Simulation summary

monoclinic HfO2 (P21/c), Ca on Hf's site next to Sr on Hf's site | HSE06 (remark: the host may rearrange around Ca_Hf–Sr_Hf(-1); the host may rearrange around Ca_Hf(0)) | binding energy (positive if they attract) (Ca_Hf(0) + Sr_Hf(-1) → Ca_Hf–Sr_Hf(-1)) 1.14 eV